According to ωB97M-V//ωB97X-D3(BJ), the gas-phase dissociative ionization e⁻ + ZrF(NMe2) → Zr(NMe2) + F⁺ + 2 e⁻ (remark: not checked against measurements; a ground state's spin is unsure) has a thermochemical reaction threshold ΔE(0 K) of 24.03 eV. According to ωB97M-V//ωB97X-D3(BJ), the gas-phase dissociative ionization e⁻ + IrCp(CO)(NH3) → IrCp(CO)⁺ + NH3 + 2 e⁻ (remark: not checked against measurements) has a thermochemical reaction threshold ΔE(0 K) of 8.40 eV. At the r²SCAN-D4//ωB97X-D3(BJ) level, electron-impact ion-pair formation from gas-phase ZnCl(NH2) giving Zn(NH2)⁺ and Cl⁻ (remark: not checked against measurements) shows a thermochemical reaction threshold ΔE(0 K) of 9.13 eV. At the ωB97M-V//ωB97X-D3(BJ) level, the gas-phase dissociative electron attachment e⁻ + GeMe3(CH2tBu) → GeMe3⁻ + CH2tBu (remark: not checked against measurements) shows a thermochemical reaction threshold ΔE(0 K) of 2.10 eV. According to CCSD(T)//ωB97X-D3(BJ), gas-phase negative ion formation via e⁻ + SnCl2Br2 → SnCl2Br⁻ + Br (remark: not checked against measurements) has a thermochemical reaction threshold ΔE(0 K) of -1.08 eV. According to B2GP-PLYP-D3(BJ)//ωB97X-D3(BJ), the gas-phase dissociative ionization e⁻ + SnMe3F → SnMe2F + CH3⁺ + 2 e⁻ (remark: not checked against measurements) has a thermochemical reaction threshold ΔE(0 K) of 12.68 eV. At the PBE0-D3(BJ)//ωB97X-D3(BJ) level, the gas-phase dissociative ionization e⁻ + ScH(vinyl)2 → Sc(vinyl)2⁺ + H + 2 e⁻ (remark: not checked against measurements) shows a thermochemical reaction threshold ΔE(0 K) of 8.55 eV. At the B2GP-PLYP-D3(BJ)//ωB97X-D3(BJ) level, the gas-phase dissociative ionization e⁻ + NbBr2 → NbBr⁺ + Br + 2 e⁻ (remark: not checked against measurements) shows a thermochemical reaction threshold ΔE(0 K) of 11.49 eV. At the r²SCAN-D4//ωB97X-D3(BJ) level, the gas-phase dissociative electron attachment e⁻ + AlMe3(PH3) → AlMe2(PH3)⁻ + CH3 (remark: not checked against measurements) shows a thermochemical reaction threshold ΔE(0 K) of 2.67 eV. According to PBE0-D3(BJ)//ωB97X-D3(BJ), the ionizing collision of an electron with a free MoOFCl molecule producing MoOCl + F⁺ + 2e (remark: not checked against measurements) has a thermochemical reaction threshold ΔE(0 K) of 22.94 eV. According to CCSD(T)//ωB97X-D3(BJ), electron-impact ion-pair formation from gas-phase RhOF giving RhO⁺ and F⁻ (remark: not checked against measurements; some of this molecule's thresholds have a large triples correction) has a thermochemical reaction threshold ΔE(0 K) of 9.43 eV. At the PBE0-D3(BJ)//ωB97X-D3(BJ) level, the gas-phase dissociative ionization e⁻ + WO(OMe)2 → WO(OMe)⁺ + OCH3 + 2 e⁻ (remark: not checked against measurements; a ground state's spin is unsure) shows a thermochemical reaction threshold ΔE(0 K) of 12.36 eV. According to ωB97M-V//ωB97X-D3(BJ), the gas-phase dissociative ionization e⁻ + TaF5(C2H4) → TaF4(C2H4) + F⁺ + 2 e⁻ (remark: not checked against measurements) has a thermochemical reaction threshold ΔE(0 K) of 23.15 eV. At the r²SCAN-D4//ωB97X-D3(BJ) level, the gas-phase dissociative ionization e⁻ + Nb(NtBu)F → NbF⁺ + NtBu + 2 e⁻ (remark: not checked against measurements) shows a thermochemical reaction threshold ΔE(0 K) of 12.65 eV. According to r²SCAN-D4//ωB97X-D3(BJ), the ionizing collision of an electron with a free GeCl2(OH)2 molecule producing GeCl(OH)2 + Cl⁺ + 2e (remark: not checked against measurements) has a thermochemical reaction threshold ΔE(0 K) of 16.91 eV. According to PBE0-D3(BJ)//ωB97X-D3(BJ), the gas-phase dissociative electron attachment e⁻ + MgH(OMe) → MgH⁻ + OCH3 (remark: not checked against measurements) has a thermochemical reaction threshold ΔE(0 K) of 3.07 eV. At the CCSD(T)//ωB97X-D3(BJ) level, the dissociative attachment process e + SiHFCl2 → H⁻ + SiFCl2 in the gas phase (remark: not checked against measurements) shows a thermochemical reaction threshold ΔE(0 K) of 3.33 eV. At the r²SCAN-D4//ωB97X-D3(BJ) level, electron attachment to an isolated TiCl(OH) molecule with dissociation into neutral TiCl and the OH⁻ anion (remark: not checked against measurements) shows a thermochemical reaction threshold ΔE(0 K) of 3.56 eV. According to PBE0-D3(BJ)//ωB97X-D3(BJ), the gas-phase dissociative electron attachment e⁻ + In(acac) → In + acac⁻ (acac: acetylacetonato) (remark: not checked against measurements) has a thermochemical reaction threshold ΔE(0 K) of 1.10 eV. According to PBE0-D3(BJ)//ωB97X-D3(BJ), the ionizing collision of an electron with a free WClBr3 molecule producing WClBr2 + Br⁺ + 2e (remark: not checked against measurements) has a thermochemical reaction threshold ΔE(0 K) of 15.04 eV. According to ωB97M-V//ωB97X-D3(BJ), the gas-phase ion-pair formation e⁻ + As(OEt)2 → As(OEt)⁻ + OEt⁺ (rearranged) + e⁻ (remark: not checked against measurements) has a thermochemical reaction threshold ΔE(0 K) of 8.37 eV. At the ωB97M-V//ωB97X-D3(BJ) level, the gas-phase dissociative electron attachment e⁻ + FeMe → Fe + CH3⁻ (remark: not checked against measurements) shows a thermochemical reaction threshold ΔE(0 K) of 1.85 eV. According to B2GP-PLYP-D3(BJ)//ωB97X-D3(BJ), the gas-phase dissociative electron attachment e⁻ + WOCl2 → WCl2 + O⁻ (remark: not checked against measurements; a ground state's spin is unsure) has a thermochemical reaction threshold ΔE(0 K) of 6.52 eV. According to PBE0-D3(BJ)//ωB97X-D3(BJ), the gas-phase dissociative electron attachment e⁻ + PH2(OSiMe3) → PH(OSiMe3) + H⁻ (remark: not checked against measurements) has a thermochemical reaction threshold ΔE(0 K) of 2.52 eV.